Computed values

gas-phase reaction AlH₂F + H₂ → AlH₃ + HF; ωB97X-D3(BJ); length of the reacting Al–F bond in the first reactant: 1.66 Å; BO_Mayer(Al–F) of the reacting bond in reactant 1: 1.08; Al partial charge in the first reactant (Hirshfeld scheme): 0.61 e; H-H bond length (reacting bond, second reactant): 0.76 Å; Mayer bond order for the H-H bond of the second reactant that undergoes reaction: 1.00
gas-phase product complex Ga(N(CH₃)₂)F₂·Al(N(CH₃)₂)2F from the ligand exchange GaF₃ + Al(N(CH₃)₂)3, singlet; ωB97X-D3(BJ); Al–F separation for the bond created by the reaction: 1.67 Å; Al-F Mayer bond order (bond formed by the reaction): 1.11
insertion reaction AlF₃ + SiHCl → Al(SiHClF)F₂ in the gas phase; ωB97X-D3(BJ); interatomic distance of the former Al–F bond in the product: 3.34 Å; Al–F Mayer bond order in the product (broken bond): 0.02; d(Al–Si) of the new bond in the product: 2.43 Å; Mayer's bond order for the new aluminum-silicon bond in the reaction product: 0.91; d(Si–F) of the new bond in the product: 1.60 Å; Mayer's bond order for the new silicon-fluorine bond in the reaction product: 1.10
gas-phase SiHF₃ + AlH₃ ligand-exchange product complex before dissociation into SiH₂F₂ and AlH₂F, singlet; ωB97X-D3(BJ); Al–F separation for the bond created by the reaction: 1.71 Å; Al-F Mayer bond order (bond formed by the reaction): 0.86
gas-phase reaction AlHF₂ + H₂ → AlH₂F + HF; ωB97X-D3(BJ); length of the reacting Al–F bond in the first reactant: 1.65 Å; BO_Mayer(Al–F) of the reacting bond in reactant 1: 1.11; Al partial charge in the first reactant (Hirshfeld scheme): 0.72 e; H-H bond length (reacting bond, second reactant): 0.76 Å; Mayer bond order for the H-H bond of the second reactant that undergoes reaction: 1.00